r²SCAN+rVV10 gives Cu2ZnSiTe4 [I-4] a magnetic moment of 0.00 Bohr magnetons per atom.

r2SCAN gives VTi3B4CO [R3m] a magnetic moment of 0.00 Bohr magnetons per atom.